Computed values

compound	symmetry	method	result
La2Pd3PtSn2	P3m1, trigonal	r²SCAN	mean Bader basin volume (La) 21.4 Å³; mean Bader basin volume (Pd) 21.4 Å³; mean Bader basin volume (Pt) 24.9 Å³; mean Bader basin volume (Sn) 22.9 Å³
Zr2Cr4Ga3N3	C2/c	HSE	calculated band gap 0.00 eV
YMg2CBi	P4/mmm, tetragonal	r²SCAN	permittivity at 633 nm (ε1) 15; permittivity at 633 nm (ε2) 19
Au2TiSn	P4/mmm	r²SCAN	interband ε2 (0.5 eV) 68; interband ε2 (0.75 eV) 70; interband ε2 (1 eV) 41; interband ε2 (1.25 eV) 34; interband ε2 (1.5 eV) 27; interband ε2 (2 eV) 22
LiZn2InS4	I-42m, tetragonal	r²SCAN	volume 21.0 Å³/atom
DyCuOSe	P4/nmm, tetragonal	r²SCAN shifted to the HSE06 gap	refractive index at 589 nm (across c) 2.81; refractive index at 589 nm (along c) 2.67
Zr4NS	I41md, tetragonal	r²SCAN	resistivity times mean free path along worst axis 25.0 ×10⁻¹⁶ Ω m²
Y2Ag15Zn2	R-3m	r²SCAN	nearest neighbours (Ag–Ag) 2.72 Å; nearest neighbours (Zn–Zn) 2.78 Å; nearest neighbours (Y–Ag) 3.30 Å